otherwise H-passivated Si(001)-(2×1) surface, band of the twist of SiH2 bonded to C and Cl (one mode per cell) at the reacting site after the step SiH2Cl2(g) → SiH2Cl* + Cl* (at the two atoms of one dimer (bare Si and bare C)), 2.4 nm² cell by r2SCAN+rVV10 (remark: not checked against measurements; this method's intensities are noisy on Si and Ge, and weak ones by twofold or more; the product may have lower forms) -> IR intensity per cell from the dynamic dipole normal to the surface 0.4 km/mol